According to PET-OMat-S (machine-learned potential), a Ni2 Pd1(11-20) slab in P-3m1, #164 (d_slab = 4.0 Å) has a surface energy γ of 1.86 J m-2.

At the PBE+D3(BJ) level, a two-dimensional (2D) nanosheet of Bi1 Cd1 Cl1 O2 in P2_1/m, #11 (1 ML) shows a cleavage energy of 0.81 J m-2.

At the SevenNet-0 (machine-learned potential) level, a neutral vacant yttrium site (VY) (next to 1 S and 2 Se) in ordered Y2Se0.5S0.5Te2 in Imm2, #44 (pure-element reservoirs, 30-atom supercell) shows an E_f of 3.92 eV.

According to DFT (LDA), a C1 Ge2 Si1(100) slab in Pmn2_1, #31 (d_slab = 4.6 Å) (remark: doubtful) has a workfunction of 4.85 eV.

At the DFT (PBE) level, Pb substituting for Na in Cs2Na2PBr in P4mm (25% Pb) shows a mean dopant-site bond length (CN = 2) of 2.731 angstrom and a volumetric strain based on volume per atom of 24.47 %.

At the PBE+D3 level, a neutral vacant gallium site (VGa) (site 2 of 2) in epsilon-gallium selenide (Se-rich limit, 32-atom supercell) (remark: doubtful: it includes the strain energy of another functional's geometry) shows an E_f of 1.42 eV.

According to DFT (r2SCAN), the (11-20) surface of CuPt-ordered InGaP2 in R3m (6.0 Å film) has a theoretical bandgap energy of 0.81 eV. When bulk Ga0.5In0.5P (CuPt-ordered, R3m) is measured, the band gap is 1.85 eV (298 K, ordered alloy, smallest gap observed).

At the PBE+D3 level, Al6 As5 P1 in Cm, #8 (remark: doubtful: it includes the strain energy of another functional's geometry) shows a formation energy of -0.50 eV/atom.

According to HSEsol, a two-dimensional (2D) nanosheet of Sb3 Sc1 Te6 has a theoretical bandgap energy of 1.15 eV.

According to DFT (LDA), Ti3CN2 in P21/m has an a of 5.156 angstrom, a b-axis length of 2.973 angstrom, a length of lattice vector c of 7.281 angstrom and an interaxial angle β in the conventional cell of 90.00 degrees.

At the HSE06@PBE level, an Al2 As3 Ga1(100) slab in I-4m2, #119 (d_slab = 4.0 Å) shows an ionisation energy of 5.92 eV.

At the revPBE level, a gold dopant on a cadmium site (AuCd) (site 3 of 6) in Cd6 S3 Se1 Te2 in P3m1, #156 (site fraction 1/18) shows a theoretical widest gap in the density of states around E_F of 0.357 eV and a theoretical HOMO-LUMO energy gap ΔE_HL of 0.000 eV.

According to EAM (force field), the (010) surface of Ta2WMo2 in Cm (9.1 Å film) has a surface energy γ of 2.20 J m-2.

At the DFT (PBE) level, a NiAs-type chromium antimonide(10-10) slab (d_slab = 13.9 Å) shows a nearest-neighbor distance averaged over all atoms of 2.724 angstrom, a film thickness measured between the outermost atomic centers of 12.73 angstrom and a shortest interatomic contact of 2.710 angstrom.

At the DFT (PBE) level, Al substituting for Ge in GeSi3O8 in P2/m (1 in 4) shows a substitution energy of -2.57 eV.

According to PET-OMat-S (machine-learned potential), TiNbSi4 in F222 has an average volume per atom of 14.5 Å^3/atom.

At the DFT (PBEsol) level, the (11-20) surface of wurtzite MgO in P63mc (6.6 Å film) shows a surface energy γ of 1.46 J m-2. When MgO (phase not stated) is measured, the surface energy is 1.2 J/m² (single crystal, effective cleavage initiation energy, approximate mean, precracked and tested at 77 K, double-cantilever beam cleavage).

According to DFT (PBE), anatase-type tin dioxide has an a of 4.056 angstrom and a length of lattice vector c of 10.38 angstrom.

At the DFT (LDA) level, a Ni1 Sn2 Zn1(10-10) slab in P-3m1, #164 (d_slab = 7.3 Å) shows an electronic density of states near the Fermi level (within about 0.2 eV) of 0.630 states/eV per atom.

At the DFT (r2SCAN) level, gallium(III) sulfide in R-3, #148 shows an a of 6.113 angstrom, a length of lattice vector c of 17.38 angstrom, a volumetric mass density of 4.175 g/cc, a nearest-neighbor distance averaged over all atoms of 2.418 angstrom and a shortest interatomic contact of 2.407 angstrom. Measurements on Ga2S3 (Cc) find a density of 3.65 g/cm³ (298 K).

According to DFT (LDA), ordered Sc0.25Al0.5In0.25N in Pmmm, #47 has a Hill-averaged shear modulus G_H of 155.7 GPa, a Young's modulus (Voigt–Reuss–Hill average) of 381.9 GPa, a highest Gamma-point phonon wavenumber of the calculated cell of 730.0 cm^-1, a polycrystalline Poisson's ratio ν (Hill average) of 0.227, a longitudinal sound velocity v_l (polycrystalline) of 8.899 km/s and a polycrystalline transverse sound velocity of 5.290 km/s.

According to MACE-MPA-0 (machine-learned potential), N6 Nb1 Ti5 in C2/m, #12 has a formation energy of -1.65 eV/atom.

At the DFT (PBE) level, an ordered In0.5Ga0.5Sb0.5As0.5(11-20) slab in P3m1, #156 (d_slab = 8.7 Å) shows a surface energy γ of 0.37 J m-2.

At the HSE03 level, the (001) surface of orthorhombic BaF2 in Pnma (4.0 Å film) shows an ionisation energy of 8.96 eV.